First-principles data

| crystal | symmetry | case | theory | result |
|---|---|---|---|---|
| Ru<sub>2</sub>Ta<sub>3</sub> | R-3m | on the lattice of Mo3Ru2 | HSE | density of states within about 0.2 eV of the Fermi level 0.939 states/eV per atom |
| MnNi<sub>2</sub>O<sub>6</sub>Ta | R3 | - | OFR2 | density of states within about 0.2 eV of the Fermi level 0.346 states/eV per atom; spin polarisation near the Fermi level 100 %; largest spin moment on one atom 3.614 μB |
| CoSn<sub>2</sub> | I4/mcm | +1.6% biaxial strain in the (100) plane | rSCAN | density of states within about 0.2 eV of the Fermi level 0.487 states/eV per atom |
| AsCu<sub>2</sub>NaSe<sub>4</sub> | P-42m | - | GGA-PBEsol | density of states within about 0.2 eV of the Fermi level 0.341 states/eV per atom |